Computed values

Compound; System; Theory; Remark; Result
hydroxylated α-cristobalite SiO2(101) (4.9 single silanols/nm²); "reaction O-[C3H9Si]* + MoCl5 → O-MoCl4* + [C3H9Si]Cl at a full inhibitor layer of (dimethylamino)trimethylsilane (bound by SiMe3(NMe2) + H* → SiC3H9* + C2H7N; 2.5 per nm²), less one molecule per cell,, 1.63 nm² cell"; r²SCAN+rVV10; an unconfirmed saddle; "transition-state Bader charge of the reacting O atom -1.46 e; transition-state Bader charge of the reacting Si atom 2.83 e; transition-state Bader charge of the reacting Mo atom 2.20 e; transition-state Bader charge of the reacting Cl atom -0.51 e"
a-HfO2 (6.7 OH/nm²); "reaction [C8H17O3P]* + HfCl4 → Cl* + [C8H17O3P]HfCl3* at a full inhibitor layer of octylphosphonic acid (bound by OctPO3H2 + OH* → PC8H17O3* + H* + H2O; 5.0 per nm²), 1.19 nm² cell"; r²SCAN+rVV10; "one patch of a glass that a learned potential made; the reference layer relaxed to a lower form"; "transition-state Bader charge of the reacting O atom -1.52 e; transition-state Bader charge of the reacting Cl atom -0.68 e"
clean Ru(0001); "reaction [C4H10O3Si]H* + Hf(NMe2)4 → [C4H10O3Si]Hf(NMe2)3* + HNMe2 (Hf(NMe2)4 = tetrakis(dimethylamido)hafnium) at a full inhibitor layer of butyltrihydroxysilane (bound by Si(nBu)(OH)3 → SiC4H11O3* + ½ H2; 5.1 per nm²), less one molecule per cell,, 1.57 nm² cell"; r²SCAN+rVV10; the reference layer relaxed to a lower form; "transition-state Bader charge of the reacting O atom -1.56 e; transition-state Bader charge of the reacting H atom 0.54 e; transition-state Bader charge of the reacting Hf atom 2.41 e; transition-state Bader charge of the reacting N atom -1.26 e"
bare TiN(100); "reaction [CH3O]* + Mo(CO)6 → [CH3O]Mo(CO)5* + CO at a full inhibitor layer of trimethoxy(propyl)silane (bound by Si(nPr)(OMe)3 → SiC5H13O2* + CH3O*; 1.7 per nm²), 1.78 nm² cell"; r²SCAN+rVV10; an unconfirmed saddle; "transition-state Bader charge of the reacting O atom -1.15 e; transition-state Bader charge of the reacting Mo atom 1.43 e; transition-state Bader charge of the reacting C atom 1.05 e"
bare amorphous Al2O3; "reaction HfCl4 → HfCl3* + Cl* at a full inhibitor layer of aniline (bound by aniline → C6H6N* + H*; 2.7 per nm²), less one molecule per cell,, 1.11 nm² cell"; r²SCAN+rVV10; one patch of a glass that a learned potential made; "transition-state Bader charge of the reacting O atom -1.56 e; transition-state Bader charge of the reacting Al atom 2.58 e; transition-state Bader charge of the reacting Hf atom 2.48 e; transition-state Bader charge of the reacting Cl atom -0.84 e"